Computed values

Ni3Fe2Mn [Pmmm], (110) surface, t_film = 6.1 Å | DFT-PBEsol | work function: 4.89 eV
W2Ti [P-3m1], (11-20) surface, t_film = 4.4 Å | DFT-PBEsol | work function: 4.63 eV
ZrHf4C2N3 [Imm2], (010) surface, t_film = 9.2 Å | DFT-PBE | work function: 2.61 eV
NiPdGeSi [Pmm2], (110) surface, t_film = 7.1 Å | DFT-PBE | work function: 4.71 eV